DFT results

Compound; System; Method; Remark; Dissociation energy at 0 K [eV]
gas-phase dissociation HfBr(NMe2)3⁺ → HfBr(NMe2)2 + NMe2⁺; -; ωB97M-V//ωB97X-D3(BJ); "not checked against measurements; a ground state's spin is unsure; the ion is taken intact, though it has a lower isomer"; 5.58
the gas-phase dissociation NH2Br⁺ → NHBr + H⁺; -; ωB97M-V//ωB97X-D3(BJ); not checked against measurements; 8.10
the gas-phase dissociation GaCl2(NEtMe)⁻ → GaCl(NEtMe) + Cl⁻; -; ωB97M-V//ωB97X-D3(BJ); not checked against measurements; 1.95
breakup of the free negative ion VOCl⁻ into VCl and O⁻ fragments; -; ωB97M-V//ωB97X-D3(BJ); "not checked against measurements; unsure, as CCSD(T) disagrees"; 6.53
gas-phase dissociation BMe3(OH2)⁻ (in loosely held pieces) → BMe2(OH2) + CH3⁻; -; ωB97M-V//ωB97X-D3(BJ); "not checked against measurements; the ion is at best metastable; a dipole-bound anion wouldn't show in this basis"; 3.65
gas-phase dissociation IMe⁺ → C4H5N2⁺ (SMILES C[N+]1=[C-][N]C=C1) + CH3; parent molecule: 1,3-dimethylimidazol-2-ylidene; ωB97M-V//ωB97X-D3(BJ); not checked against measurements; 3.99
anion dissociation (Si2F6⁻ → SiF3SiF2⁻ + F, gas phase); parent molecule: hexafluorodisilane; ωB97M-V//ωB97X-D3(BJ); not checked against measurements; 4.73
fragmentation pathway [SbCl5]⁺ → SbCl4 + [Cl]⁺ (gas phase); -; ωB97M-V//ωB97X-D3(BJ); not checked against measurements; 4.98
fragmentation of gaseous AlH2(NH2)⁺ to AlH(NH2)⁺ and a neutral H atom; -; ωB97M-V//ωB97X-D3(BJ); not checked against measurements; 0.95
the gas-phase dissociation HfCl4(thf)⁺ → HfCl3(thf) + Cl⁺; thf: tetrahydrofuran; ωB97M-V//ωB97X-D3(BJ); not checked against measurements; 8.51
the gas-phase dissociation SiMe3Et⁺ → SiMe3⁺ + C2H5; -; ωB97M-V//ωB97X-D3(BJ); not checked against measurements; 1.08
gas-phase reaction YCl2(SH)⁻ → YCl2 + SH⁻; -; ωB97M-V//ωB97X-D3(BJ); not checked against measurements; 3.14
gas-phase dissociation MoCl3(OiPr)⁺ → MoCl2(OiPr)⁺ + Cl; -; ωB97M-V//ωB97X-D3(BJ); not checked against measurements; 3.20
gas-phase dissociation BHEt⁻ → BH⁻ + C2H5; -; ωB97M-V//ωB97X-D3(BJ); "not checked against measurements; a ground state's spin is unsure"; 3.45
the gas-phase dissociation CHClBr⁺ → CClBr⁺ + H; -; ωB97M-V//ωB97X-D3(BJ); not checked against measurements; 4.53
the gas-phase dissociation ScCl2(OEt)⁻ → ScCl2 + OEt⁻; -; ωB97M-V//ωB97X-D3(BJ); "not checked against measurements; unsure, as CCSD(T) disagrees"; 4.65